DFT results

- Mo2N (dimolybdenum nitride) in No. 166, (10-11) slab, film 9.8 angstroms in thickness: DFT (LDA) calculated band gap 0.00 eV; vs experiment: bulk Mo2N (phase not stated): band gap = 0 eV (a metal, no gap)
- LiLaBi2 in P4/nmm: PBEsol+D3(BJ) calculated band gap 0.00 eV
- PbSbAsO6 in P312: PBE0 calculated band gap 3.87 eV
- tetragonal zirconium oxide (100), film 5.4 angstroms in thickness: revPBE calculated band gap 2.59 eV; vs experiment: bulk ZrO2 (tetragonal, P42/nmc): band gap = 5.8 eV
- Al3GaSb2As2 in No. 35: HSE06@PBE calculated band gap 1.08 eV
- ScIn2Cu3O6 in No. 12: r2SCAN+D3(BJ)-ATM calculated band gap 1.39 eV
- Ag2Cu3Al5 (010) in No. 12, film 4.1 angstroms in thickness: revPBE+D3(BJ) calculated band gap 0.00 eV
- zinc-blende mercuric selenide (110) in No. 216, film 13.0 angstroms in thickness: DFT (LDA) calculated band gap 0.29 eV; vs experiment: bulk HgSe (F-43m): band gap = 0.0 eV (zero-gap material)
- NbAlMo (11-20) in No. 156, film 9.0 angstroms in thickness: revPBE calculated band gap 0.00 eV
- Cs3RbBr2I2 in No. 166: r2SCAN+D3(BJ)-ATM calculated band gap 4.49 eV
- Al3Sb2P (100) in No. 119, film 8.5 angstroms in thickness: hybrid DFT (HSE06) calculated band gap 1.33 eV
- paraelectric lithium tantalate: DFT (LDA) calculated band gap 3.29 eV; vs experiment: LiTaO3 (R3c): band gap = 4.7 eV